First-principles data

TiGdNaGeO₆ in Pc, pair: Gd Na | PET-OMATPES, in a cluster expansion on structures that the potential relaxed and DFT didn't | ordering energy by a learned potential's cluster expansion: -8 meV per atom